Calculated properties

Q: What does DFT-PBEsol give for Ni substituting for Si at the (113) twin boundary in C54 TiSi2 (one solute atom per 0.72 nm², with a the shortest axis and c the longest) (remark: not checked against measurements)?
A: The segregation energy from a substitutional site in bulk TiSi2 (negative if bound) (most stable site) is -2.14 eV.

Q: What does DFT-r2SCAN give for Mo_Ti at the coincidence-site interface between C54 TiSi$_2$(001) and 3C-SiC(111) terminated by Si (replacing Ti at a distance of 1.2 Å from the interface plane, one solute per 0.59 nm², 3:7 surface-cell ratio, relative rotation 10.7°, SiC under 1.6% and 1% strain, lattice constants a < b < c) (remark: not checked against measurements; an idealized interface, with no sites tried inside the SiC)?
A: The segregation energy from a substitutional site in bulk TiSi2 (negative if bound) is 0.08 eV.

Q: What does RPBE+D4 give for P substituting for Si at the coincidence interface of C54 TiSi2(001) with two sheets of graphene (one solute atom per 0.59 nm², matched at 1:4 surface cells, rotated by 0.1°, graphene strained by -2.8% and -3.4%, with a the shortest axis and c the longest) (remark: not checked against measurements; an idealized interface, with no sites tried inside the graphene)?
A: The segregation energy from a substitutional site in bulk TiSi2 (negative if bound) (most stable site) is -0.44 eV.

Q: What does RPBE give for substitution of Si by Ru at the coherent interface formed by C54 TiSi$_2$(001) and the O-terminated (0001) surface of α-quartz SiO$_2$ (one solute atom in 0.59 nm², cells matched 1:1 at the surfaces, in-plane twist 0.1°, SiO$_2$ strains -2.9% and -3.4%, abc setting ordered shortest to longest) (remark: not checked against measurements; an idealized interface, with no sites tried inside the SiO2)?
A: The segregation energy from a substitutional site in bulk TiSi2 (negative if bound) (most stable site) is -1.76 eV.

Task: estimate the DFT-r2SCAN result for substitutional Si_Ti at the coincidence-site interface of C54-structure TiSi$_2$(001) with TiN(111) terminated by N (substituting on the most compressed Ti site, one antisite atom per 1.38 nm², matched at 7:19 surface cells, rotated by 4.2°, TiN strained by -3.1% and -3.6%, with a the shortest axis and c the longest) (remark: not checked against measurements; an idealized interface, with no sites tried inside the TiN).
Answer: segregation energy from a substitutional site in bulk TiSi2 (negative if bound) -1.76 eV

Task: estimate the DFT-r2SCAN result for Al substituting for Si at the coincidence interface of C54 TiSi2(001) with Ta-terminated WC-type TaN(0001) (one solute atom per 1.38 nm², matched at 7:19 surface cells, rotated by 4.2°, TaN strained by -1.2% and -1.8%, with a the shortest axis and c the longest) (remark: not checked against measurements; an idealized interface, with no sites tried inside the TaN; the host has moments that may be an artifact).
Answer: segregation energy from a substitutional site in bulk TiSi2 (negative if bound) (most stable site) -0.28 eV